| Crystal | Symmetry | System | Method | Remark | Ballistic conductance per unit width at E − EF = -0.2 eV [G₀/nm] | Ballistic conductance per unit width at E − EF = -0.1 eV [G₀/nm] | Ballistic conductance per unit width at E − EF = +0.1 eV [G₀/nm] | Ballistic conductance per unit width at E − EF = +0.2 eV [G₀/nm] |
|---|---|---|---|---|---|---|---|---|
| TiSi2 | Cmcm, orthorhombic | freestanding 0.8-nm-thick (110)-oriented thin film, 14 atomic planes thick, silicon outermost on each side, initially 0.40 Å from the silicon plane beneath, conduction along [001] at 300 K | r2SCAN | not checked against measurements | 5.67 | 4.95 | 4.10 | 3.50 |